First-principles data

## the gas-phase reaction Ru(CH2CHCH2)2(cod) → Ru(CH2CHCH2)(cod) + CH2CHCH2, cod: 1,5-cyclooctadiene
RPBE//PBE0-D3(BJ) results
remark: not checked against measurements
reaction enthalpy at 298 K: 150.7 kJ/mol

## tetragonal Al<sub>3</sub>Ru<sub>2</sub> [No. 139], off-center C on the Al site, aluminum site, Wyckoff 2a
PBEsol results
remark: not checked against measurements
formation energy relative to that of C's most stable site (extreme Ru-rich limit, where a native defect costs no energy): 1.86 eV
formation energy relative to that of C's most stable site (extreme Al-rich limit, where a native defect costs no energy): 2.65 eV
formation energy relative to that of C's most stable site (chemical potentials midway between their two extremes): 1.93 eV

## methylated amorphous SiO2 (a model of SiOCH), with 2.8 Si-CH3 and 1.4 OH per nm², (dimethylamino)trimethylsilane adsorbed, 1.45 nm² cell
optB88-vdW//r2SCAN+rVV10 results
remark: not checked against measurements; one patch of a glass that a learned potential made; the slab may have a lower form
molecular adsorption energy (negative if bound): -0.98 eV

## P21/c monoclinic phase of Hf<sub>0.5</sub>Zr<sub>0.5</sub>O<sub>2</sub> with In dopants on 3.12% of cation sites and Ta co-dopants on 3.12%, fully relaxed Hf<sub>15</sub>Zr<sub>15</sub>InTaO<sub>64</sub> supercell, one special quasi-random structure
r2SCAN+rVV10 results
remark: not checked against measurements
energy relative to the polar Pca21 phase: -36.2 meV per formula unit

## amorphous AlOF, top Al atom (originally bonded to 4 F and 2 O) carrying 3 OCH3 (the surface has 3 F fewer), in a rebuilt form of the surface, 1.39 nm² cell
r2SCAN+rVV10 results
remark: one site of one small amorphous model
Bader charge of the Al atom: 2.61 e
total Bader charge of the ligands: -2.58 e
outward displacement of the Al atom: 0.03 Å
length of the Al atom's shortest bond to the surface: 1.83 Å
number of the Al atom's remaining bonds to the surface: 3

## a shorted capacitor of polar (Pca21) Hf0.5Zr0.5O2 (001) between Mo(110) electrodes, 8 cation planes thick, ordered alloy, bcc Mo strained to fit the film, abrupt single-domain model, polarization counted from cubic fluorite, with 1/2 F added for each outermost cation at its top interface, polarized away from the top interface
r2SCAN+rVV10 results
remark: not checked against measurements
out-of-plane electric field in the film (negative if it opposes the polarization): 0.6 MV/cm

## cluster of 4 In atoms on Cu(111), lowest-energy geometry found, no chemical reaction with the support
PBEsol results
remark: the same calculation in r2SCAN+rVV10 missed its lab check
binding energy per atom against isolated adatoms (positive if bound): 0.07 eV
energy to detach one atom as an isolated adatom: 0.17 eV
binding energy per atom against free atoms (positive if bound): 2.99 eV
energy to split into adsorbed clusters of 2 and 2 atoms: 0.26 eV

## the reactant complex of the gas-phase reaction HfCpCl3 + HOSiH2OSiH2OH → Hf(OSiH2OSiH2OH)CpCl2 + HCl, singlet; path: proton relay through the neighboring OH; second reactant: a molecular model of a pair of neighbouring silanols; surface modeled: silica
ωB97X-D3(BJ) results
Hf-Cl distance (bond that the reaction breaks): 2.51 Å
Hf-Cl Mayer bond order (bond that the reaction breaks): 0.84
H-O distance (bond that the reaction breaks): 0.97 Å
Hf-O distance (bond that the reaction forms): 2.38 Å
Hf-O Mayer bond order (bond that the reaction forms): 0.35
H-Cl distance (bond that the reaction forms): 2.45 Å

## reaction Al(CH3CH(CH2)CH3)2(EtCp)* → Al(CH3CH(CH2)CH3)(EtCp)* + CH3CH(CH2)CH3* on Al/Ir-terminated IrAl(110)
rev-vdW-DF2 results
remark: this method puts whole depositions too far uphill
reaction energy (each species adsorbed separately): -0.43 eV

## InGaZnO4 [P2/m], Co on Ga's site, with its cations ordered, in its lowest form at each charge
DD-r2SCAN results
remark: the supercell may bias an open shell's anisotropy; not checked against measurements
slope of the formation energy with tensile biaxial strain in the (001) plane (charge -1, Fermi level at the valence band top): -102 meV/%
slope of the formation energy with tensile strain under uniaxial stress along [100] (charge -1, Fermi level at the valence band top): -11 meV/%

## strontium-doped tetragonal ZrO<sub>2</sub> (space group P42/nmc) with Sr on 3.12% of its cation sites and compensating vacancies on 1.56% of its O sites, coherent with the (111) plane of the polar phase at 0% biaxial strain, in its own most stable orientation, one SQS supercell (Zr<sub>31</sub>SrO<sub>63</sub>)
PBEsol results
remark: not checked against measurements
mean optical permittivity: 5.50

## SiCl<sub>2</sub>SiCl<sub>3</sub> adsorbed on the Si-terminated (10-11) surface of hexagonal MoSi<sub>2</sub>
rev-vdW-DF2 results
net Bader charge on the adsorbate: -0.43 e
work function change on adsorption (one adsorbate per 1.07 nm²): 0.63 eV
highest harmonic wavenumber of the adsorbate: 555 cm-1

## Pca2₁ ZrO<sub>2</sub>, (001)-oriented film, ε = -1% (biaxial), monodomain, x1 along the long cell axis, x3 along P referenced to fluorite
r2SCAN+rVV10 results
remark: not checked against measurements
elastic constant C11: 419 GPa
elastic constant C22: 394 GPa
elastic constant C33: 391 GPa
elastic constant C23: 136 GPa
elastic constant C13: 126 GPa
elastic constant C12: 175 GPa

## perovskite BaCeO3, stress-free, space group Pnma, pseudocubic axes a ≤ b ≤ c
LDA results
remark: this method missed its lab check
lattice constant a: 4.330 Å
lattice constant b: 4.348 Å
lattice constant c: 4.348 Å
volume per formula unit: 81.87 Å³

## AlN, layered hexagonal, buckling suppressed by constraint, Sc dopant on 8.33% of cation sites, wz (0001) in-plane lattice, ε<sub>∥</sub> = -3%, 1 SQS, Al<sub>44</sub>Sc<sub>4</sub>N<sub>48</sub>
r2SCAN+rVV10 results
mean Bader charge of Al: 2.52 e
mean Bader charge of Sc: 1.83 e
mean Bader charge of N: -2.47 e

## Si-for-Sn substitution in a freestanding 1T-phase SnS<sub>2</sub> monolayer
dielectric-dependent range-separated hybrid r2SCAN results
remark: one charge is never the lowest in HSE06 (negative U); such values missed their lab check
transition level above valence band (+2/+1): 1.31 eV
transition level below conduction band (+2/+1): 2.27 eV
transition level relative to the vacuum level (+2/+1): -6.72 eV